Simulation summary

- bare TiN(100) slab, full inhibitor layer of hexafluoroacetylacetone (enol) (bound by Hhfac → C5HO2F6* + ½ H2), inhibitor coverage 2.8 nm⁻² (molecules), 1.78 nm² cell: r2SCAN+rVV10 (remark: this method missed its lab check on layers' densities and losses; the full layer is bonded otherwise than a lone molecule) reaction energy per molecule, averaged over the layer -2.81 eV, reaction energy of re-inserting the least stable molecule into the layer -2.12 eV
- a free-standing (001) film of 6 cation layers cut from non-polar orthorhombic (Pbcn) HfO2, indexed on a 4.9 × 5.7 × 5.2 Å cell, with 2 H2O taken up on each face per 28 Å² cell: r2SCAN+rVV10 (remark: not checked against measurements; sensitive to the arrangement of H) absolute vacuum-level difference between the two surfaces 0.00 eV, change in ionization potential relative to the bare film (from the bulk VBM, averaged over both surfaces) -0.57 eV